DFT results

Q: What does GGA-PBEsol give for a (100) film of Ag2Sn (about 7 Å thick, with Bi for the outermost Sn) (remark: doubtful)?
A: The electronic density of states near the Fermi level (within about 0.2 eV) is 0.287 states/eV per atom.

Task: estimate the GGA-PBEsol result for the (100) face of calcium cobalt nickel silicide CaCoNiSi2 (I-4m2) (5.8 Å film).
Answer: electronic density of states near the Fermi level (within about 0.2 eV) 0.610 states/eV per atom

Task: estimate the r2SCAN meta-GGA result for the (110) face of RhPt5Pd4 intermetallic (P4/mmm) (7.8 Å film).
Answer: electronic density of states near the Fermi level (within about 0.2 eV) 1.666 states/eV per atom

Task: estimate the GGA-PBEsol result for a (001) film of Pt2NiCu3 intermetallic (about 11 Å thick (on the ordered crystal's own axes), with Ru for the outermost Cu).
Answer: electronic density of states near the Fermi level (within about 0.2 eV) 1.232 states/eV per atom, spin polarisation of the electronic states near the Fermi level -5.52 % and max. atomic spin moment m_s 1.071 Bohr magnetons

Q: What does r2SCAN meta-GGA give for the (311) face of CuSn2 intermetallic (Fm-3m) (9.6 Å film)?
A: The electronic density of states near the Fermi level (within about 0.2 eV) is 0.418 states/eV per atom.

Q: What does r²SCAN+rVV10 give for the (100) face of La2Ni2Sn intermetallic (P4/mbm) (3.7 Å film)?
A: The electronic density of states near the Fermi level (within about 0.2 eV) is 0.908 states/eV per atom.

Task: estimate the HLE17 result for a (11-20) film of AuSnAs (about 8 Å thick (on the ordered crystal's own axes), with Hg for the outermost Au).
Answer: electronic density of states near the Fermi level (within about 0.2 eV) 0.392 states/eV per atom

Q: What does HSE06 hybrid DFT give for the (10-10) face of MgLaCu2 intermetallic (P63/mmc) (11.9 Å film)?
A: The electronic density of states near the Fermi level (within about 0.2 eV) is 0.694 states/eV per atom.

Task: estimate the rMS-RPBEl result for the (11-20) face of SrAuAg intermetallic (P-6m2) (7.1 Å film).
Answer: electronic density of states near the Fermi level (within about 0.2 eV) 0.319 states/eV per atom

Q: What does HSE06 hybrid DFT give for the BaRhTeO6 (11-20) surface (P312) (7.8 Å film)?
A: The electronic density of states near the Fermi level (within about 0.2 eV) is 0.204 states/eV per atom, the spin polarisation of the electronic states near the Fermi level is -100 % and the max. atomic spin moment m_s is 0.609 Bohr magnetons.

Task: estimate the r2SCAN meta-GGA result for GdCu2Ge2 (I4/mmm).
Answer: electronic density of states near the Fermi level (within about 0.2 eV) 0.228 states/eV per atom, spin polarisation of the electronic states near the Fermi level -4.29 % and max. atomic spin moment m_s 6.814 Bohr magnetons

Q: What does r2SCAN meta-GGA give for Ta6Nb intermetallic (R-3)?
A: The electronic density of states near the Fermi level (within about 0.2 eV) is 1.304 states/eV per atom.

Q: What does BEEF-vdW give for the (001) face of titanium niobium silicide Ti2NbSi6 (C222) (13.1 Å film)?
A: The electronic density of states near the Fermi level (within about 0.2 eV) is 0.580 states/eV per atom.

Task: estimate the r2SCAN meta-GGA result for AuAg4Sn (Amm2).
Answer: electronic density of states near the Fermi level (within about 0.2 eV) 0.237 states/eV per atom

Q: What does HSE12 give for a (101) film of LaPdBi2 intermetallic (about 8 Å thick (on the ordered crystal's own axes), with Sb for the outermost Bi)?
A: The electronic density of states near the Fermi level (within about 0.2 eV) is 0.414 states/eV per atom.

Q: What does GGA-PBEsol give for the (100) face of europium rhodium silicide EuRhSi3 (I4mm) (4.2 Å film)?
A: The electronic density of states near the Fermi level (within about 0.2 eV) is 1.198 states/eV per atom, the spin polarisation of the electronic states near the Fermi level is 64.91 % and the max. atomic spin moment m_s is 6.718 Bohr magnetons.

Q: What does r2SCAN meta-GGA give for the (100) face of calcium magnesium antimonide CaMgSb (I4/mmm) (8.8 Å film)?
A: The electronic density of states near the Fermi level (within about 0.2 eV) is 0.344 states/eV per atom.

Task: estimate the vdW-DF3-opt2 result for a (11-20) film of Ba2Pt (about 9 Å thick, with Cu for the outermost Pt) (remark: doubtful).
Answer: electronic density of states near the Fermi level (within about 0.2 eV) 0.937 states/eV per atom

Task: estimate the GGA-PBEsol result for the (100) face of ScRhPtIn intermetallic (I-4m2) (12.8 Å film).
Answer: electronic density of states near the Fermi level (within about 0.2 eV) 0.436 states/eV per atom

Task: estimate the GGA-PBEsol result for the (110) face of barium gallium silicide Ba3Ga2Si4 (C2/m) (7.9 Å film).
Answer: electronic density of states near the Fermi level (within about 0.2 eV) 0.444 states/eV per atom

Q: What does AM05 give for the (11-20) surface of LiReO3 (R3c) (7.6 Å film)?
A: The electronic density of states near the Fermi level (within about 0.2 eV) is 0.363 states/eV per atom.

Task: estimate the DFT-LDA result for the (101) surface of La2Sc4Ge3O2 (I4/mmm) (4.2 Å film).
Answer: electronic density of states near the Fermi level (within about 0.2 eV) 0.911 states/eV per atom

Q: What does GGA-PBEsol give for the (11-20) face of Ru6Pt intermetallic (R-3m) (4.0 Å film) (remark: doubtful)?
A: The electronic density of states near the Fermi level (within about 0.2 eV) is 1.333 states/eV per atom.

Task: estimate the r2SCAN meta-GGA result for the (11-20) face of zirconium gallium carbide Zr2GaC (R3m) (9.9 Å film).
Answer: electronic density of states near the Fermi level (within about 0.2 eV) 0.568 states/eV per atom

Task: estimate the r2SCAN meta-GGA result for the (001) face of TaRh2 intermetallic (Pnma) (12.3 Å film).
Answer: electronic density of states near the Fermi level (within about 0.2 eV) 0.524 states/eV per atom

Q: What does BEEF-vdW give for the (110) face of Co3Pt5 intermetallic (P4/mmm) (5.7 Å film)?
A: The electronic density of states near the Fermi level (within about 0.2 eV) is 1.355 states/eV per atom, the spin polarisation of the electronic states near the Fermi level is -50.47 % and the max. atomic spin moment m_s is 2.076 Bohr magnetons.

Q: What does BEEF-vdW give for the (110) face of palladium tin phosphide Pd7SnP2 (Fmmm) (7.9 Å film)?
A: The electronic density of states near the Fermi level (within about 0.2 eV) is 0.423 states/eV per atom.

Task: estimate the HSEsol+SOC result for the (100) face of Ir2Pt intermetallic (I4/mmm) (5.5 Å film).
Answer: electronic density of states near the Fermi level (within about 0.2 eV) 0.910 states/eV per atom

Task: estimate the rev-vdW-DF2+U result for the FeGeOS (010) surface (P212121) (7.2 Å film).
Answer: electronic density of states near the Fermi level (within about 0.2 eV) 0.427 states/eV per atom, spin polarisation of the electronic states near the Fermi level 1.66 % and max. atomic spin moment m_s 3.315 Bohr magnetons

Q: What does GGA-PBEsol give for the (001) face of Fe4Pd4Ni intermetallic (I4/mmm) (7.2 Å film)?
A: The electronic density of states near the Fermi level (within about 0.2 eV) is 1.030 states/eV per atom and the max. atomic spin moment m_s is 3.014 Bohr magnetons.

Task: estimate the v2-sregTM result for the CaNiPN (100) surface (P4/nmm) (10.9 Å film).
Answer: electronic density of states near the Fermi level (within about 0.2 eV) 0.376 states/eV per atom

Task: estimate the GGA-PBEsol result for Y3Pt2Ni intermetallic (P4/mmm).
Answer: electronic density of states near the Fermi level (within about 0.2 eV) 0.564 states/eV per atom